Calculations on an interstitial O2 molecule in amorphous In2O3 with DD-PBE0 (remark: a learned potential made the glass; not checked against measurements, and a related check on crystals missed) yield a standard deviation of the (0/-2) charge transition level across sites adjacent to voids of 0.28 eV, a standard deviation of the (0/-1) charge transition level across sites adjacent to voids of 0.48 eV and a standard deviation of the (-1/-2) charge transition level across sites adjacent to voids of 0.23 eV.
With DD-PBE0, we obtain for O₂ as a molecular interstitial in a low-density model of amorphous InGaZnO₄ at 5.53 g/cm³ (remark: a learned potential made the glass; not checked against measurements, and a related check on crystals missed) a standard deviation of the (0/-2) charge transition level across sites adjacent to voids of 0.27 eV, a standard deviation of the (0/-1) charge transition level across sites adjacent to voids of 0.42 eV and a standard deviation of the (-1/-2) charge transition level across sites adjacent to voids of 0.25 eV.